Calculated properties

Task: estimate the PBEsol result for the H_{i}⁰ defect in HgSe in I-4m2 (under -0.75% of biaxial strain in the (001) plane, 32-atom cell, Se-rich).
Answer: E_f 0.84 eV

Task: estimate the PBEsol result for the (11-20) facet of AgAl6 in R-3 (11.3 Å film).
Answer: WF 4.19 eV

Q: What does PBEsol give for ordered In0.5Ga0.5Te in R-3m?
A: The mean atomic volume is 26.8 Å3/atom.

Task: estimate the r²SCANh result for ordered Mg0.6Zn0.4O in R-3m.
Answer: theoretical largest gap near EF 4.569 eV and theoretical HOMO-LUMO gap 4.569 eV

Task: estimate the LDA result for the (100) facet of ordered Sc0.75Ga0.25N in I4/mmm (9.0 Å film).
Answer: ionisation energy 4.27 eV

Q: What does r²SCAN+D3(BJ) give for the Ta_{Cr} defect in CrO3 in Ama2 (12.5% Ta)?
A: The unit cell dimension a is 5.835 Å, the b-axis lattice constant is 8.362 Å, the unit-cell edge length c is 4.604 Å, the average distance from the dopant site to its 4 nearest neighbors is 1.870 Å and the relative change in volume per atom is 0.850 %.

Task: estimate the PBEsol result for ordered Sc1.5Al0.5YN3 in C2 (remark: doubtful).
Answer: electron effective mass m* 0.30 m₀

Task: estimate the PBE+D3(BJ) result for ZrSn3S3Se5 in Pm.
Answer: unit cell dimension a 6.561 Å, b-axis lattice constant 3.750 Å and unit-cell edge length c 11.91 Å

Q: What does PBEsol give for the Ge_{Si} defect (5-fold site) in IrLaSi3 in I4mm (1 in 15)?
A: The ΔE_sub is 0.21 eV.

Q: What does revPBE give for a (100) film of Fe3C (about 8 Å thick, with Ru for the outermost Fe)?
A: The WF is 3.78 eV.

Task: estimate the PBE result for the (110) facet of In2N5Sc2Y in C2/m (9.4 Å film).
Answer: EA 3.30 eV

Task: estimate the LDA result for the (10-11) surface of Ge3Si in R-3m (10.3 Å film, hydrogen-capped).
Answer: ionisation energy 4.66 eV

Task: estimate the MS2 result for the (100) facet of ordered In0.4Al0.6As in Imm2 (8.3 Å film).
Answer: theoretical energy gap 1.37 eV

Q: What does PBE give for the Va_{Si}⁰ defect (site 10 of 11) in GeSi11 in P3m1 (36-atom cell)?
A: The avg. 1NN radial relaxation around the defect (+ outward, − inward) is -0.147 Å and the maximum host-atom displacement is 0.268 Å.

Task: estimate the PBEsol result for the (10-11) surface of RhCo in R-3m (4.5 Å film).
Answer: net magnetization 1.15 μ_B/atom

Task: estimate the LDA result for the S_{i}⁰ defect in 1T-HfS2 in P-3m1 (under -1% of biaxial strain in the (0001) plane, 27-atom cell, Hf-rich).
Answer: E_f 4.22 eV

Q: What does PBEsol give for the As_{Si} defect in AlCoMnSi in F-43m (1 in 8)?
A: The unit cell dimension a is 5.611 Å, the average distance from the dopant site to its 8 nearest neighbors is 2.429 Å and the relative change in volume per atom is 0.643 %.

Task: estimate the r²SCAN+rVV10 result for the Va_{Ge}⁰ defect (site 1 of 2) in Ge2N4Sn in P2_1/m (28-atom cell).
Answer: cell spin magnetic moment 4 μ_B and maximum spin magnetic moment on a single atom 0.657 μ_B

Task: estimate the PBE result for the (100) surface of CoNi2Si6 in Immm (5.7 Å film).
Answer: surface energy σ 1.49 J/m²

Task: estimate the PBEsol result for the H_{i}⁰ defect in 2H-CSi (48-atom cell, Si-rich).
Answer: E_f 2.59 eV

Task: estimate the r²SCAN+D3(BJ)-ATM result for the (001) facet of GeO4Th in I4_1/a (14.3 Å film).
Answer: EA 2.49 eV

Task: estimate the PBEsol result for a neutral Nb-on-Mo antisite in NbMoC2 in P-3m1 (36-atom cell).
Answer: N(E) within ~0.4 eV of EF 0.567 states/eV per atom

Task: estimate the PBEsol result for the (100) facet of Na3O4V in I-42m (7.5 Å film).
Answer: surface energy σ 0.82 J/m²

Q: What does PBE give for the (100) facet of CrSi4W in C2/m (15.3 Å film) (remark: doubtful)?
A: The WF is 4.44 eV.